DFT results

amorphous InGaZnO4, O atom (bonded to 1 In, 1 Ga and 2 Zn; 3.59 Å from the defect) at an O vacancy (charge +2; the missing O was bonded to 1 In and 3 Zn; nearest metals Zn at 2.0 Å, Zn at 2.1 Å, In at 2.3 Å, Zn at 2.6 Å and In at 3.2 Å) by r2SCAN (remark: such values missed their lab check; a learned potential made the glass) → ¹⁷O quadrupole coupling C_Q (eQV_zz/h) -2.85 MHz, ηQ 0.45